DFT results

Compound	Symmetry	Functional	Remark	Energy of formation [eV/atom]
Ru2RhNi2Al5	R-3m	r²SCAN+rVV10	doubtful: it includes the strain energy of another functional's geometry	-0.82
Sc4BSb2	I4/mmm	N12	-	-0.75
RbZnSeH	R-3m	r2SCAN	-	-0.74
Sn2MgO3	P21/m	r²SCAN+rVV10	-	-1.81